First-principles data

When the initial uptake of MoCl5 after the inhibitor (dimethylamino)trimethylsilane (100 Pa; a layer with a one-molecule gap in each cell wherever it stays) on bare W(110) versus amorphous Si3N4 with 4.3 NH2 and 4.3 NH per nm² (precursor at 10 Pa) is calculated with transition-state theory on r²SCAN+rVV10 (no better than guessing on published processes) (remark: this method missed its lab check on sticking probabilities; first steps on ideal surfaces, not a film's selectivity; one patch of a glass that a learned potential made; the slab has a lower form; this approach missed its lab check on selectivity; uptake on Si3N4 may be too high; uptake on W(110) may be too high), the log10 of the uptake rate ratio of W(110) to Si3N4 at 250 °C is 0.0, the log10 of the uptake rate ratio of W(110) to Si3N4 at 400 °C is 0.1 and the log10 of the uptake rate ratio of W(110) to Si3N4 at 550 °C is 0.5.